Relaxed structures from a DFT study of interstitial H near the interface of amorphous Al2O3 on SnO(001)

They can include metastable forms and reference structures, such as a clean host or a free molecule. Learned potentials proposed many of the starting structures, and made any amorphous part.

A periodic cell (Al50HO123Sn48, charge +1), relaxed in HSE06+D3(BJ):
222
Lattice="10.7281 0 0 0 10.7281 0 0 0 28.4067" pbc="T T T"
Sn 7.088 1.996 1.699
Sn 1.745 2.074 1.741
Sn 4.529 4.683 1.691
Sn 9.944 4.752 1.674
Sn 7.147 7.406 1.677
Sn 9.698 10.133 1.7
Sn 1.813 7.504 1.881
Sn 4.284 10.054 1.896
O 8.547 3.381 2.73
O 0.299 0.775 2.843
O 3.225 6.103 2.816
O 8.599 6.066 2.807
O 5.7 8.682 2.84
O 5.645 0.634 2.875
O 5.864 3.314 2.929
O 3.183 3.406 2.908
O 5.912 6.001 2.851
O 0.565 6.155 2.909
O 0.339 8.834 2.867
O 8.393 8.751 2.907
O 2.962 0.728 2.993
O 8.324 0.717 2.956
O 0.491 3.458 2.965
O 3.019 8.755 3.161
Sn 9.767 2.09 4.001
Sn 1.86 4.749 4.035
Sn 7.246 4.691 3.957
Sn 9.8 7.428 4.003
Sn 7.046 10.062 4.031
Sn 4.438 2.051 4.059
Sn 4.517 7.332 4.054
Sn 1.604 10.164 4.102
Sn 1.766 2.001 6.504
Sn 7.131 1.972 6.498
Sn 4.553 4.67 6.498
Sn 9.914 4.657 6.491
Sn 7.172 7.338 6.496
Sn 1.806 7.364 6.498
Sn 4.385 10.036 6.503
Sn 9.742 10.018 6.501
O 0.356 0.641 7.606
O 5.715 0.633 7.632
O 3.187 3.341 7.609
O 8.554 3.3 7.599
O 3.221 6.023 7.616
O 8.583 5.984 7.616
O 0.381 8.689 7.616
O 5.754 8.683 7.596
O 8.396 0.623 7.687
O 3.033 0.661 7.682
O 0.498 3.324 7.712
O 5.871 3.318 7.694
O 0.545 6.008 7.664
O 5.904 6.002 7.686
O 3.074 8.702 7.708
O 8.436 8.662 7.708
Sn 4.453 1.987 8.775
Sn 9.815 1.963 8.768
Sn 7.24 4.648 8.771
Sn 1.872 4.671 8.768
Sn 4.493 7.35 8.77
Sn 9.854 7.326 8.774
Sn 1.703 10.032 8.771
Sn 7.067 10.01 8.779
Sn 1.797 1.891 11.206
Sn 9.934 4.486 11.215
Sn 4.621 4.625 11.22
Sn 1.871 7.282 11.197
Sn 7.147 1.915 11.28
Sn 7.161 7.304 11.261
Sn 4.41 10.038 11.254
Sn 9.743 9.96 11.25
O 3.242 3.275 12.24
O 0.362 0.52 12.334
O 8.631 5.88 12.328
O 3.275 5.977 12.347
O 8.391 0.502 12.444
O 5.725 0.631 12.433
O 0.548 3.193 12.442
O 8.592 3.199 12.391
O 0.588 5.89 12.37
O 0.385 8.555 12.354
O 3.086 8.655 12.405
O 5.774 8.687 12.359
O 3.033 0.614 12.461
O 5.912 3.328 12.462
O 5.943 6.019 12.502
O 8.461 8.528 12.568
Sn 9.898 7.187 13.325
Sn 1.954 4.534 13.462
Sn 4.503 7.323 13.5
Sn 1.714 9.981 13.536
Sn 9.865 1.883 13.584
Sn 4.45 1.982 13.589
Sn 7.271 4.585 13.588
Sn 7.059 9.985 13.593
O 10.486 4.562 15.645
H 3.737 8.212 15.804
Al 10.389 6.506 15.859
O 1.505 6.264 16.087
O 3.205 8.648 16.5
Al 1.36 4.532 16.556
O 0.118 8.223 16.679
O 8.954 6.055 16.934
O 2.583 3.493 17.022
Al 1.808 7.676 17.036
Al 9.54 4.377 17.128
O 8.897 0.028 17.344
O 3.509 0.758 17.299
O 0.595 1.565 17.318
O 8.674 2.945 17.616
Al 3.939 9.899 17.616
Al 2.275 1.923 17.665
O 5.861 3.993 17.726
Al 9.863 9.279 17.68
Al 9.742 1.493 17.909
O 8.303 8.518 17.993
O 5.658 9.402 18.021
O 0.286 4.709 18.077
Al 7.353 10.208 18.221
Al 7.009 2.919 18.414
Al 8.366 6.826 18.403
O 4.294 6.828 18.488
O 6.714 1.192 18.745
O 1.69 7.126 18.701
O 6.752 6.584 18.908
Al 5.567 7.878 18.995
O 2.868 9.527 18.989
Al 5.828 5.053 19.092
O 10.684 9.384 19.261
Al 0.497 5.881 19.413
O 9.6 1.189 19.624
O 2.32 1.842 19.582
O 9.457 6.173 19.614
Al 3.264 6.17 19.704
O 7.133 4.017 19.858
Al 1.537 8.555 19.96
O 7.683 10.078 20.003
Al 2.919 0.219 20.079
O 1.938 4.99 20.156
O 4.598 5.157 20.41
Al 6.429 0.727 20.509
Al 9.521 10.042 20.495
O 4.544 0.532 20.701
Al 2.135 3.254 20.702
O 5.689 8.373 20.716
O 0.546 7.235 20.824
O 3.003 7.383 21.02
Al 10.004 1.972 21.094
O 1.882 9.919 21.172
O 8.931 8.426 21.343
O 6.256 2.245 21.444
Al 9.408 6.64 21.395
O 0.617 3.002 21.494
Al 7.273 3.826 21.63
Al 7.226 8.966 21.566
O 3.58 3.139 21.735
O 8.877 3.094 21.85
O 10.083 0.354 21.856
O 7.871 5.757 21.928
Al 4.473 7.892 21.931
Al 4.638 1.777 21.997
Al 1.477 6.377 22.114
O 6.845 10.635 22.129
Al 4.344 4.806 22.21
O 10.587 5.521 22.346
O 4.988 6.446 22.718
Al 2.098 9.391 22.83
Al 10.127 3.853 22.938
O 2.647 5.249 22.894
O 6.003 4.274 23.007
O 3.86 9.168 22.993
O 6.881 8.19 23.11
Al 6.721 6.302 23.155
O 1.496 7.769 23.275
Al 10.509 0.53 23.585
Al 7.367 0.574 23.637
O 4.381 1.046 23.566
O 10.562 2.265 23.878
O 1.368 10.559 23.865
O 7.28 2.234 24.129
O 8.931 10.652 24.118
O 9.116 4.338 24.34
Al 4.666 9.929 24.389
O 3.991 3.618 24.638
Al 2.665 4.781 24.631
Al 5.849 3.304 24.688
O 6.405 10.354 24.837
O 7.132 6.578 24.853
Al 6.922 8.388 24.917
Al 1.452 7.38 24.989
Al 3.727 1.778 25.11
O 1.072 4.265 25.177
O 5.131 8.359 25.272
Al 8.37 2.941 25.441
O 2.899 6.379 25.432
Al 0.498 2.513 25.546
O 10.664 6.667 25.471
O 3.599 10.578 25.647
O 2.089 1.791 25.709
Al 10.076 4.978 25.698
O 1.441 8.86 25.83
Al 1.678 10.682 25.829
O 10.674 0.539 25.911
O 5.287 1.995 25.896
O 6.97 3.983 25.903
Al 9.074 10.549 25.902
O 8.462 8.811 26.013
Al 4.318 7.17 26.329
Al 6.307 0.699 26.441
O 8.011 1.139 26.419
O 9.858 3.265 26.431
Al 7.055 5.664 26.357
Al 9.583 7.502 26.672
O 8.764 5.922 26.852
O 5.547 6.184 27.007
Al 3.87 9.961 27.424
O 3.421 8.206 27.455
Al 1.589 8.65 27.634
O 5.516 10.461 27.594
O 2.111 10.374 27.688
O 10.661 8.115 27.875

A periodic cell (Al50HO123Sn48, charge +1), relaxed in HSE06+D3(BJ):
222
Lattice="10.7281 0 0 0 10.7281 0 0 0 28.4067" pbc="T T T"
Sn 7.119 2.014 1.696
Sn 1.774 2.098 1.744
Sn 4.559 4.705 1.689
Sn 9.978 4.772 1.674
Sn 7.171 7.422 1.674
Sn 9.721 10.153 1.704
Sn 1.828 7.529 1.888
Sn 4.298 10.076 1.893
O 8.582 3.397 2.721
O 0.324 0.798 2.839
O 3.25 6.132 2.803
O 8.626 6.084 2.8
O 5.715 8.702 2.826
O 5.667 0.652 2.863
O 5.901 3.332 2.924
O 3.219 3.431 2.905
O 5.94 6.02 2.853
O 0.591 6.175 2.915
O 8.41 8.766 2.902
O 0.356 8.857 2.875
O 8.348 0.734 2.955
O 2.987 0.754 2.996
O 0.526 3.48 2.966
O 3.035 8.779 3.158
Sn 9.795 2.11 4.001
Sn 7.279 4.709 3.954
Sn 1.894 4.773 4.037
Sn 4.542 7.354 4.05
Sn 9.82 7.446 4.006
Sn 7.066 10.079 4.026
Sn 4.471 2.073 4.058
Sn 1.627 10.188 4.107
Sn 1.804 2.029 6.507
Sn 7.171 1.99 6.501
Sn 4.602 4.698 6.5
Sn 9.961 4.675 6.495
Sn 1.855 7.392 6.502
Sn 7.221 7.356 6.5
Sn 9.783 10.037 6.507
Sn 4.426 10.062 6.507
O 0.394 0.664 7.606
O 5.753 0.655 7.638
O 8.597 3.315 7.595
O 3.23 3.371 7.603
O 8.635 6 7.617
O 3.275 6.055 7.616
O 0.429 8.714 7.619
O 5.801 8.706 7.588
O 8.434 0.637 7.686
O 3.07 0.692 7.681
O 0.541 3.348 7.721
O 5.914 3.341 7.694
O 0.598 6.03 7.66
O 5.957 6.023 7.689
O 3.121 8.732 7.713
O 8.484 8.675 7.712
Sn 4.492 2.015 8.775
Sn 9.854 1.983 8.774
Sn 1.922 4.699 8.771
Sn 7.29 4.666 8.774
Sn 9.907 7.343 8.778
Sn 4.546 7.377 8.774
Sn 7.111 10.028 8.783
Sn 1.747 10.06 8.776
Sn 1.835 1.927 11.209
Sn 10 4.51 11.234
Sn 4.68 4.657 11.221
Sn 1.933 7.313 11.204
Sn 4.469 10.07 11.243
Sn 7.198 1.93 11.283
Sn 7.264 7.319 11.283
Sn 9.799 9.953 11.277
O 3.287 3.316 12.226
O 0.402 0.54 12.346
O 5.855 8.712 12.338
O 8.434 0.511 12.448
O 3.081 0.656 12.436
O 5.769 0.654 12.44
O 8.64 3.207 12.388
O 0.675 5.903 12.367
O 8.717 5.888 12.363
O 3.358 6.02 12.351
O 0.465 8.569 12.375
O 3.165 8.696 12.398
O 0.597 3.214 12.476
O 5.958 3.351 12.461
O 6.027 6.044 12.515
O 8.543 8.535 12.605
Sn 9.996 7.189 13.392
Sn 2.018 4.568 13.479
Sn 4.582 7.363 13.481
Sn 1.776 10.012 13.543
Sn 9.909 1.894 13.588
Sn 4.491 2.011 13.571
Sn 7.334 4.596 13.594
Sn 7.116 9.997 13.6
H 3.794 8.466 15.629
O 10.609 4.635 15.69
Al 10.535 6.595 15.987
O 1.708 6.26 16.263
O 3.33 8.725 16.451
O 10.724 8.202 16.649
Al 1.404 4.545 16.677
O 8.942 6.027 16.93
Al 9.556 4.375 17.094
O 2.648 3.584 17.249
O 0.603 1.678 17.316
Al 2.575 7.348 17.3
O 8.896 0.005 17.365
O 3.521 0.845 17.366
O 8.681 2.928 17.569
Al 3.938 9.982 17.608
Al 2.272 1.978 17.745
O 5.856 3.916 17.733
Al 9.821 9.211 17.664
Al 9.753 1.479 17.897
O 8.219 8.503 18.039
O 5.626 9.413 18.029
O 0.244 4.694 18.138
Al 7.347 10.185 18.23
Al 7.045 2.865 18.383
Al 8.28 6.792 18.363
O 4.039 6.949 18.366
O 6.702 1.163 18.738
O 6.601 6.533 18.776
O 1.637 7.094 18.773
Al 5.483 7.874 18.943
O 2.852 9.508 18.957
Al 5.864 4.934 19.114
O 10.624 9.373 19.269
Al 0.413 5.884 19.445
O 9.586 1.2 19.617
O 2.263 1.814 19.639
O 9.366 6.193 19.622
Al 3.179 6.151 19.751
O 7.165 3.967 19.857
Al 1.441 8.56 19.928
O 7.651 10.077 20.024
Al 2.89 0.186 20.077
O 1.874 4.982 20.222
O 4.578 5.197 20.339
Al 6.398 0.714 20.502
Al 9.478 10.025 20.502
O 4.514 0.516 20.691
Al 2.09 3.239 20.736
O 5.644 8.32 20.673
O 0.485 7.232 20.849
O 2.983 7.356 21.046
Al 9.982 1.954 21.101
O 1.849 9.885 21.155
O 6.228 2.231 21.433
Al 9.357 6.636 21.406
O 8.88 8.418 21.371
O 0.59 2.977 21.55
Al 7.258 3.795 21.646
Al 7.175 8.951 21.556
O 3.58 3.147 21.704
O 10.047 0.335 21.857
O 8.853 3.068 21.863
O 7.822 5.734 21.922
Al 4.453 7.876 21.938
Al 4.611 1.761 21.99
Al 1.432 6.35 22.117
O 6.776 10.613 22.133
Al 4.31 4.793 22.203
O 10.539 5.5 22.346
O 4.95 6.415 22.706
Al 2.059 9.358 22.818
O 2.612 5.222 22.895
Al 10.103 3.828 22.951
O 5.966 4.252 22.997
O 3.826 9.155 22.983
O 6.797 8.168 23.09
Al 6.678 6.275 23.153
O 1.464 7.74 23.281
Al 7.327 0.548 23.634
Al 10.469 0.5 23.591
O 4.337 1.036 23.557
O 10.502 2.233 23.897
O 1.333 10.53 23.854
O 7.239 2.212 24.118
O 8.888 10.616 24.11
O 9.078 4.319 24.341
Al 4.625 9.907 24.387
O 3.955 3.595 24.636
Al 2.628 4.757 24.632
Al 5.81 3.278 24.687
O 7.101 6.561 24.842
O 6.365 10.329 24.832
Al 6.876 8.367 24.909
Al 1.416 7.357 24.995
Al 3.687 1.754 25.109
O 1.03 4.238 25.164
O 5.087 8.333 25.262
Al 8.337 2.916 25.433
O 2.861 6.352 25.436
O 10.627 6.644 25.474
Al 0.457 2.487 25.552
O 3.564 10.56 25.644
O 2.048 1.767 25.706
Al 10.036 4.956 25.702
O 1.41 8.836 25.834
Al 1.644 10.655 25.829
O 10.636 0.504 25.902
O 5.251 1.971 25.892
O 6.934 3.961 25.892
Al 9.034 10.519 25.896
O 8.419 8.784 26.008
Al 7.021 5.643 26.348
Al 4.28 7.15 26.33
Al 6.273 0.677 26.436
O 7.977 1.117 26.404
O 9.819 3.244 26.434
Al 9.545 7.48 26.675
O 8.725 5.899 26.848
O 5.513 6.163 26.994
Al 3.836 9.944 27.431
O 3.39 8.188 27.456
Al 1.554 8.631 27.644
O 5.489 10.432 27.583
O 2.078 10.356 27.687
O 10.624 8.095 27.873

A periodic cell (Al50HO123Sn48, net moment 1 μB), relaxed in HSE06+D3(BJ):
222
Lattice="10.7281 0 0 0 10.7281 0 0 0 28.4067" pbc="T T T"
Sn 4.548 4.572 1.74
Sn 9.95 4.687 1.723
Sn 7.158 7.307 1.728
Sn 9.707 10.075 1.745
Sn 7.109 1.901 1.753
Sn 1.763 1.999 1.784
Sn 1.822 7.424 1.887
Sn 4.307 9.947 1.913
O 8.564 3.309 2.777
O 3.235 5.999 2.834
O 5.669 0.518 2.915
O 0.317 0.719 2.892
O 5.923 5.884 2.896
O 8.608 5.994 2.876
O 5.71 8.564 2.888
O 8.404 8.678 2.938
O 0.352 8.776 2.887
O 2.981 0.629 3.017
O 8.343 0.645 3.035
O 5.88 3.2 2.99
O 3.203 3.307 2.969
O 0.507 3.403 3.001
O 0.574 6.098 2.955
O 3.03 8.652 3.193
Sn 7.257 4.596 4.014
Sn 9.821 7.367 4.045
Sn 4.453 1.936 4.107
Sn 9.788 2.024 4.055
Sn 1.877 4.68 4.076
Sn 4.514 7.228 4.091
Sn 7.059 9.967 4.081
Sn 1.625 10.076 4.134
Sn 1.786 1.917 6.567
Sn 7.146 1.86 6.562
Sn 4.569 4.536 6.564
Sn 9.932 4.597 6.551
Sn 7.184 7.23 6.559
Sn 1.822 7.282 6.562
Sn 4.396 9.9 6.569
Sn 9.755 9.959 6.563
O 8.572 3.227 7.628
O 3.235 5.903 7.649
O 3.046 0.541 7.722
O 5.73 0.489 7.679
O 0.37 0.591 7.668
O 3.208 3.22 7.7
O 5.924 5.854 7.73
O 8.601 5.911 7.695
O 0.559 5.959 7.738
O 5.763 8.538 7.667
O 0.392 8.637 7.664
O 8.447 8.587 7.744
O 8.408 0.547 7.772
O 5.889 3.172 7.769
O 0.52 3.276 7.755
O 3.085 8.584 7.798
Sn 4.47 1.848 8.848
Sn 9.83 1.905 8.831
Sn 7.258 4.536 8.833
Sn 1.889 4.59 8.837
Sn 4.506 7.211 8.842
Sn 9.87 7.267 8.837
Sn 1.715 9.948 8.842
Sn 7.079 9.9 8.849
Sn 1.809 1.796 11.291
Sn 9.957 4.437 11.266
Sn 4.647 4.473 11.319
Sn 1.933 7.214 11.31
Sn 7.153 7.158 11.333
Sn 9.767 9.914 11.317
Sn 7.157 1.788 11.372
Sn 4.391 9.831 11.397
O 0.339 0.529 12.403
O 3.265 3.127 12.358
O 8.62 3.121 12.404
O 3.296 5.826 12.391
O 8.651 5.798 12.394
O 0.615 5.877 12.422
O 0.418 8.554 12.394
O 5.716 0.429 12.492
O 3.028 0.455 12.513
O 0.571 3.182 12.482
O 5.978 5.799 12.539
O 8.52 8.44 12.47
O 5.791 8.514 12.537
O 8.367 0.43 12.607
O 5.936 3.115 12.587
O 3.101 8.495 12.649
Sn 9.914 7.155 13.353
Sn 1.976 4.459 13.529
Sn 7.054 9.88 13.649
Sn 4.468 1.809 13.686
Sn 9.891 1.859 13.662
Sn 7.307 4.46 13.658
Sn 4.513 7.118 13.726
Sn 1.704 9.898 13.676
H 6.321 0.11 15.08
O 10.475 4.577 15.644
Al 10.393 6.54 15.891
O 1.498 6.278 16.074
O 3.073 8.814 16.426
Al 1.355 4.556 16.552
O 0.089 8.219 16.669
O 8.933 6.077 16.924
O 2.564 3.487 17.026
Al 1.864 7.74 16.962
Al 9.526 4.407 17.124
O 8.868 0.064 17.314
O 0.536 1.631 17.328
O 8.626 2.996 17.604
Al 9.851 9.31 17.646
Al 3.852 9.803 17.59
O 5.801 4.057 17.681
Al 2.16 2.017 17.819
O 3.36 0.715 17.898
Al 9.674 1.537 17.898
O 8.291 8.559 17.965
O 5.635 9.422 17.985
O 0.275 4.735 18.072
Al 7.313 10.238 18.187
Al 6.948 2.997 18.391
Al 8.344 6.87 18.384
O 4.355 6.707 18.498
O 6.694 1.254 18.711
O 1.713 7.128 18.658
O 6.744 6.654 18.914
Al 5.721 5.163 19.025
Al 5.522 7.921 18.98
O 3.037 9.336 19.106
O 10.686 9.449 19.214
Al 0.482 5.946 19.38
O 9.565 1.249 19.615
O 9.442 6.218 19.591
O 2.188 1.966 19.68
Al 3.218 6.187 19.7
Al 2.996 0.297 19.818
O 7.057 4.099 19.816
Al 1.563 8.6 19.932
O 7.656 10.132 19.971
O 1.874 5.042 20.199
O 4.545 5.165 20.43
Al 6.404 0.795 20.472
Al 9.515 10.101 20.453
O 4.542 0.61 20.65
O 5.663 8.412 20.705
Al 2.076 3.331 20.805
O 0.527 7.304 20.78
O 2.975 7.379 21.037
Al 9.964 2.039 21.084
O 1.872 10.018 21.083
O 8.915 8.491 21.309
O 6.226 2.308 21.429
Al 9.391 6.707 21.364
Al 7.204 9.024 21.53
O 0.548 3.083 21.582
Al 7.223 3.9 21.578
O 10.042 0.417 21.835
O 3.539 3.188 21.798
O 8.826 3.168 21.821
O 7.847 5.825 21.901
Al 4.44 7.938 21.91
Al 4.601 1.815 21.962
Al 1.465 6.448 22.071
O 6.829 10.695 22.102
Al 4.318 4.86 22.217
O 10.559 5.609 22.338
O 4.966 6.507 22.724
Al 2.075 9.494 22.736
Al 10.086 3.928 22.907
O 2.608 5.307 22.894
O 5.988 4.337 23.002
O 3.834 9.229 22.959
Al 6.705 6.365 23.133
O 6.876 8.255 23.089
O 1.473 7.862 23.225
Al 10.477 0.587 23.55
O 4.367 1.093 23.547
Al 7.352 0.626 23.61
O 1.339 10.624 23.831
O 10.473 2.313 23.904
O 7.266 2.282 24.118
O 8.913 10.696 24.109
O 9.099 4.414 24.326
Al 4.644 9.992 24.345
O 3.972 3.682 24.637
Al 2.636 4.838 24.62
Al 5.837 3.362 24.665
O 7.119 6.643 24.835
O 6.387 10.409 24.817
Al 1.433 7.455 24.928
Al 6.907 8.451 24.89
Al 3.709 1.841 25.08
O 1.053 4.311 25.184
O 5.113 8.423 25.253
Al 8.365 3.006 25.402
O 2.872 6.446 25.403
O 10.657 6.729 25.447
Al 0.466 2.559 25.543
O 3.576 10.626 25.617
O 2.067 1.843 25.679
Al 10.068 5.038 25.681
Al 1.658 0.01 25.789
O 1.414 8.921 25.801
O 10.66 0.589 25.932
O 5.268 2.049 25.874
O 6.959 4.039 25.882
Al 9.057 10.607 25.889
O 8.453 8.867 26.01
Al 7.044 5.722 26.333
Al 4.301 7.218 26.291
Al 6.286 0.753 26.416
O 7.99 1.183 26.418
O 9.832 3.329 26.425
Al 9.582 7.559 26.653
O 8.754 5.985 26.837
O 5.528 6.236 26.98
O 3.399 8.247 27.427
Al 3.854 10.002 27.369
Al 1.58 8.698 27.588
O 5.481 10.532 27.584
O 2.11 10.415 27.676
O 10.669 8.147 27.87
